With HSE06+SOC, we obtain for NpCl₃ (neptunium trichloride) (space group P6₃/m, #176) a calculated band gap of 2.93 eV.

With r2SCAN meta-GGA, we obtain for Pb₄SSe₂Te (space group C2/m, #12) (-1.5% biaxial strain in the (001) plane) a calculated band gap of 0.53 eV.

With HSE06 hybrid DFT, we obtain for Lu₃O (space group P6₃/mcm, #193) (+1.6% biaxial strain in the (10-10) plane) a calculated band gap of 0.00 eV.

With HSE06 hybrid DFT, we obtain for Nb₃VRh₄ (space group I4/mmm, #139) a calculated band gap of 0.00 eV.